{"compound": "Lu2Cu2Co2As3P", "space_group": "C2", "method": "DFT-r2SCAN", "remark": "doubtful: the cell and its end members may not have kept one structure", "mixing energy relative to LuCuCoP2 and LuCuCoAs2 in the I-4m2 structure [meV per atom]": 2.455}